Calculated properties

Calculations on the (001) surface of rock-salt PbTe (space group Fm-3m) (6.4 Å film) with DFT-LDA yield an ionisation energy of 4.7 eV. When PbTe (Fm-3m) is measured, the ionisation energy is 5 eV (photoemission threshold).
With DFT (PBE), we obtain for the (0 1 0) facet of ordered Mg0.5Zn0.5O (space group #8) (5.0 Å thick layer) an ionisation energy of 5.6 eV.
Calculations on the (10-10) surface of wurtzite InSb (space group P63mc) (4.0 Å film) with DFT (PBE) yield an ionisation energy of 4.8 eV. In experiments on InSb (F-43m), the ionisation energy is 4.8 eV (sum of gap and electron affinity).
Calculations on the (11-20) surface of SnGeSTe (space group R3m) (8.2 Å film) with DFT (PBEsol) yield an ionisation energy of 4.7 eV.
With DFT (PBEsol), we obtain for a sheet of Bi4Sb2S9 an ionisation energy of 5.9 eV.
Calculations on the (1 1 0) facet of AlNaAsI (space group #69) (8.8 Å thick layer) with DFT (PBE) yield an ionisation energy of 4.4 eV.
Calculations on the (0 0 1) facet of cubic RbBH4 (space group #216) (10.4 Å thick layer) with DFT (r2SCAN) yield an ionisation energy of 6.9 eV.
Calculations on the (100) surface of GeSiO4 (space group P-421m) (6.5 Å film) with revPBE+D3(BJ) yield an ionisation energy of 8.4 eV.